Computed values

- TiN (Fm-3m), V on Ti's site: RPBE on r2SCAN geometries V magnetic moment 0.91 μB
- TiSi2 (Cmcm), V migration by the interstitial mechanism, axes a < c < b: r2SCAN magnetic moment of V at the transition state 0 μB, saddle-point relaxation volume 23.1 Å^3, shortest V–Si separation in the transition-state geometry 2.28 angstrom, shortest V–Ti separation in the transition-state geometry 2.55 angstrom
- tantalum disilicide (P6₂22, no. 180), migration of the vanadium interstitial: r2SCAN magnetic moment of V at the transition state 0.57 μB, saddle-point relaxation volume 19.2 Å^3, shortest V–Si separation in the transition-state geometry 2.27 angstrom, shortest V–Ta separation in the transition-state geometry 2.51 angstrom